Tl₄Sb₂O₅ (space group Cm) / HSE06 / computed electronic band gap: 2.44 eV
Al₂MgTeO₆ (space group C2/c) / HSE06 / computed electronic band gap: 4.52 eV
Er2MgGe2 (space group P4/mbm) / HSE06 (remark: 4f levels left out) / computed electronic band gap: 0.00 eV
RhTaO4 (space group I41md) / GW (G0W0 from r2SCAN) / computed electronic band gap: 2.26 eV